Q: What does PBE+D3(BJ) give for a neutral Te-on-Se antisite in VSeTe (P-6m2) (24-atom cell)?
A: The mean radial shift ⟨Δr⟩ of the defect's first neighbours (negative if inward) is 0.069 Å and the largest displacement of a host atom is 0.069 Å.

Q: What does r²SCAN give for a neutral Sc vacancy (site 3 of 3) in Sc5GaN6 (P-3m1) (48-atom cell)?
A: The mean radial shift ⟨Δr⟩ of the defect's first neighbours (negative if inward) is 0.119 Å and the largest displacement of a host atom is 0.120 Å.

Q: What does GGA-PBEsol give for a V_Ni^0 center (site 1 of 4) in MnPt2Ni9 (No. 10) (periodic cell with 24 atoms)?
A: The mean radial shift ⟨Δr⟩ of the defect's first neighbours (negative if inward) is -0.022 Å and the largest displacement of a host atom is 0.125 Å.

Task: estimate the GGA-PBE result for a Sn_Si^0 center (site 5 of 8) in Si8Ge7Sn (No. 8) (periodic cell with 48 atoms).
Answer: mean radial shift ⟨Δr⟩ of the defect's first neighbours (negative if inward) 0.178 Å and largest displacement of a host atom 0.182 Å

Task: estimate the GGA-PBEsol result for a V_O^0 center (site 3 of 4) in CdZn3O4 (No. 156) (periodic cell with 32 atoms).
Answer: mean radial shift ⟨Δr⟩ of the defect's first neighbours (negative if inward) -0.147 Å and largest displacement of a host atom 0.328 Å

Task: estimate the GGA-PBEsol result for a Si_S^0 center in MgAg2SiS4 (No. 82) (periodic cell with 32 atoms).
Answer: mean radial shift ⟨Δr⟩ of the defect's first neighbours (negative if inward) 0.056 Å and largest displacement of a host atom 0.188 Å

Task: estimate the r²SCAN result for a V_As^0 center (site 1 of 4) in In5PAs4 (No. 8) (periodic cell with 30 atoms).
Answer: mean radial shift ⟨Δr⟩ of the defect's first neighbours (negative if inward) -0.309 Å and largest displacement of a host atom 0.333 Å

Task: estimate the LDA result for a P_In^0 center (next to 3 As and 1 P) in In6PAs5 (No. 21) (periodic cell with 24 atoms).
Answer: mean radial shift ⟨Δr⟩ of the defect's first neighbours (negative if inward) -0.138 Å and largest displacement of a host atom 0.192 Å

Task: estimate the GGA-PBE result for a V_Pb^0 center (site 4 of 4) in Pb7S6Se (No. 12) (periodic cell with 28 atoms).
Answer: mean radial shift ⟨Δr⟩ of the defect's first neighbours (negative if inward) 0.153 Å and largest displacement of a host atom 0.183 Å

Task: estimate the rev-vdW-DF2 result for a V_S^0 center in WHfS2Te2 (No. 187) (periodic cell with 24 atoms).
Answer: mean radial shift ⟨Δr⟩ of the defect's first neighbours (negative if inward) 0.271 Å and largest displacement of a host atom 0.963 Å

Q: What does GGA-PBE give for a V_Sr^0 center in tetragonal strontium titanium trioxide (periodic cell with 40 atoms)?
A: The mean radial shift ⟨Δr⟩ of the defect's first neighbours (negative if inward) is 0.073 Å and the largest displacement of a host atom is 0.232 Å.

Task: estimate the r²SCAN result for a V_O^0 center in LiTi2O4 (No. 141) (periodic cell with 28 atoms).
Answer: mean radial shift ⟨Δr⟩ of the defect's first neighbours (negative if inward) 0.048 Å and largest displacement of a host atom 0.161 Å

Task: estimate the GGA-PBEsol result for a V_Al^0 center (next to 4 As) in Al4PAs3 (No. 38) (periodic cell with 64 atoms).
Answer: mean radial shift ⟨Δr⟩ of the defect's first neighbours (negative if inward) -0.267 Å and largest displacement of a host atom 0.280 Å

Task: estimate the r²SCAN result for an As_P^0 center in B12AsP (No. 160) (periodic cell with 56 atoms).
Answer: mean radial shift ⟨Δr⟩ of the defect's first neighbours (negative if inward) 0.054 Å and largest displacement of a host atom 0.054 Å

Task: estimate the r²SCAN result for an In_P^0 center in In2PAs (No. 115) (periodic cell with 32 atoms).
Answer: mean radial shift ⟨Δr⟩ of the defect's first neighbours (negative if inward) 0.168 Å and largest displacement of a host atom 0.273 Å

Q: What does GGA-PBE give for a V_Ba^0 center in rhombohedral barium metatitanate (periodic cell with 35 atoms)?
A: The mean radial shift ⟨Δr⟩ of the defect's first neighbours (negative if inward) is 0.040 Å and the largest displacement of a host atom is 0.097 Å.

Task: estimate the r²SCAN result for a V_Zn^0 center in BaZnAsF (No. 129) (periodic cell with 32 atoms).
Answer: mean radial shift ⟨Δr⟩ of the defect's first neighbours (negative if inward) -0.005 Å and largest displacement of a host atom 0.098 Å

Q: What does r²SCAN give for a Nb_Li^0 center in ferroelectric lithium metaniobate (No. 161) (periodic cell with 40 atoms)?
A: The mean radial shift ⟨Δr⟩ of the defect's first neighbours (negative if inward) is -0.001 Å and the largest displacement of a host atom is 0.131 Å.

Task: estimate the r²SCAN result for a V_Cu^0 center in C15b Laves phase MgCu4Sn (periodic cell with 24 atoms).
Answer: mean radial shift ⟨Δr⟩ of the defect's first neighbours (negative if inward) -0.034 Å and largest displacement of a host atom 0.044 Å

Q: What does GGA-PBEsol give for a neutral Li-on-V antisite in Li2VAlO4 (Pmmn) (32-atom cell)?
A: The mean radial shift ⟨Δr⟩ of the defect's first neighbours (negative if inward) is 0.105 Å and the largest displacement of a host atom is 0.201 Å.

Q: What does GGA-PBE give for a V_C^0 center in Hf2Ti2CN3 (No. 166) (periodic cell with 32 atoms)?
A: The mean radial shift ⟨Δr⟩ of the defect's first neighbours (negative if inward) is 0.046 Å and the largest displacement of a host atom is 0.048 Å.

Task: estimate the PBE+D3(BJ) result for a Te_In^0 center in InSbTe3 (No. 160) (periodic cell with 35 atoms).
Answer: mean radial shift ⟨Δr⟩ of the defect's first neighbours (negative if inward) 0.049 Å and largest displacement of a host atom 0.079 Å

Q: What does GGA-PBEsol give for a neutral Si-on-Ge antisite (site 1 of 2) in Si2CGe (R3m) (32-atom cell)?
A: The mean radial shift ⟨Δr⟩ of the defect's first neighbours (negative if inward) is -0.036 Å and the largest displacement of a host atom is 0.037 Å.

Task: estimate the GGA-PBEsol result for a V_Ga^0 center in In2GaAs3 (No. 119) (periodic cell with 30 atoms).
Answer: mean radial shift ⟨Δr⟩ of the defect's first neighbours (negative if inward) -0.259 Å and largest displacement of a host atom 0.273 Å

Task: estimate the GGA-PBEsol result for a neutral As-on-Ga antisite in In3Ga3PAs5 (R3) (24-atom cell).
Answer: mean radial shift ⟨Δr⟩ of the defect's first neighbours (negative if inward) 0.113 Å and largest displacement of a host atom 0.153 Å

Task: estimate the r²SCAN result for a V_P^0 center (next to 3 Al and 1 In) in In2AlP3 (No. 156) (periodic cell with 24 atoms).
Answer: mean radial shift ⟨Δr⟩ of the defect's first neighbours (negative if inward) -0.094 Å and largest displacement of a host atom 0.729 Å

Q: What does GGA-PBE give for a V_Mo^0 center (site 2 of 2) in delta-molybdenum mononitride (No. 186) (periodic cell with 32 atoms)?
A: The mean radial shift ⟨Δr⟩ of the defect's first neighbours (negative if inward) is 0.003 Å and the largest displacement of a host atom is 0.130 Å.

Q: What does GGA-PBE give for a neutral Ag-on-Sb antisite in beta-AgMgSb (P4/nmm) (24-atom cell)?
A: The mean radial shift ⟨Δr⟩ of the defect's first neighbours (negative if inward) is -0.062 Å and the largest displacement of a host atom is 0.140 Å.

Q: What does rev-vdW-DF2 give for a V_Te^0 center (site 3 of 4) in WMoTe4 (No. 164) (periodic cell with 36 atoms)?
A: The mean radial shift ⟨Δr⟩ of the defect's first neighbours (negative if inward) is -0.234 Å and the largest displacement of a host atom is 0.271 Å.

Q: What does LDA give for a neutral C-on-Si antisite in NbSiC2 (P63mc) (32-atom cell)?
A: The mean radial shift ⟨Δr⟩ of the defect's first neighbours (negative if inward) is -0.235 Å and the largest displacement of a host atom is 0.360 Å.

Task: estimate the r²SCAN result for a Te_Hg^0 center (next to 3 Se and 1 Te) in Cd2Hg2SeTe3 (No. 160) (periodic cell with 32 atoms).
Answer: mean radial shift ⟨Δr⟩ of the defect's first neighbours (negative if inward) 0.087 Å and largest displacement of a host atom 0.241 Å

Task: estimate the r²SCAN result for a V_P^0 center (next to 4 Ga) in InGa2P3 (No. 156) (periodic cell with 24 atoms).
Answer: mean radial shift ⟨Δr⟩ of the defect's first neighbours (negative if inward) -0.091 Å and largest displacement of a host atom 0.417 Å